Formula & Symmetry & Theory & Volume [Å³ per atom] \\
\hline
Al$_4$SnSiSe$_2$ & I$\bar{4}$ & DFT-r2SCAN & 25 \\